First-principles data

formula; space group; case; theory; surface energy per unit area [J/m2]
Hg2CdZnTe4; I-42m; (110) surface; r²SCAN+rVV10; 0.33